DFT results

hydrolytic cleavage of the boron–nitrogen bond of the SiBN model compound B(OH)2-NHSiH3 by H2O in an aqueous medium (3 additional explicit water molecules, pure water, associative mechanism) was studied in LC-ωPBE-D3(BJ)/SMD//B3LYP-D4 (remark: this method missed its lab check; in ωB97M-V/SMD it lies below a neighboring minimum, so is no barrier from that side), where its ΔG‡(TS1) vs. separated reactants (B–O formation, 25 °C) equals 67.6 kJ mol⁻¹. Within r²SCAN-D4/SMD//B3LYP-D4, the oxidation of the Ge–Si bond in Ge(OSiH3)3-SiH3 (a cluster model of native-oxide-covered SiGe) by aqueous H2O2 (1 M etchant, +3 explicit H2O, multi-step oxidation) (remark: this method missed its lab check; in ωB97M-V/SMD it lies below a neighboring minimum, so is no barrier from that side) is found to have a G_rel of the Si–O bond-forming, H-transfer transition state TS1 (25 °C, zero at separated reactants) of 48.4 kJ mol⁻¹. Within ωB97M-V/C-PCM//B3LYP-D4, the Si(OH)3-CH3 + H2O2 reaction in water (Si–C bond oxidation, low-k OSG cluster model) (1 M etchant, +3 explicit H2O, multi-step oxidation) (remark: this method missed its lab check; in ωB97M-V/SMD it lies below a neighboring minimum, so is no barrier from that side) is found to have a free energy of activation from the separated reactants to the first transition state at 25 °C (Si–O bond formation with 2 hydrogen transfers) of 105.0 kJ mol⁻¹. the aqueous oxidation of the Si-Si bond of Si(SiH3)(OH)F-SiH3 (a cluster model of silicon) by H2O2 (3 further explicit waters, etchant at 1 mol/L, multistep oxidation) was studied in PBE0-D3(BJ)/SMD//B3LYP-D4 (remark: this method missed its lab check; in ωB97M-V/SMD it lies below a neighboring minimum, so is no barrier from that side), where its G_rel of the Si–O bond-forming, H-transfer transition state TS1 (25 °C, zero at separated reactants) equals 38.1 kJ mol⁻¹.